First-principles data

When SF4 on an a-HfO2 surface with an OH density of 6.7 nm⁻² (coverage 0.84 per nm², intact) is calculated with r2SCAN+rVV10 (remark: one small patch, and a learned potential made the glass), the shortest adsorbate–surface F–Hf distance is 2.34 Å and the maximum adsorption-induced S–F bond length change is 0.182 Å.
We ran HSE06 on r2SCAN geometries on an O atom (of a hydroxyl; neighbours Ga at 1.88 Å (which has 4 O), In at 2.18 Å (6 O); H at 0.997 Å; 1.0 Å from the defect) at interstitial H (charge +1; as a hydroxyl; nearest metals Ga at 2.3 Å, In at 2.5 Å, In at 2.8 Å, In at 3.1 Å and Zn at 3.2 Å) in a-InGaZnO4 (cooling rate 3 K/ps) (remark: such values missed their lab check; a learned potential made the glass; the sign means little, as η is near 1) and found that its ¹⁷O quadrupole coupling C_Q (eQV_zz/h) is -4.89 MHz and its η (EFG) is 0.98.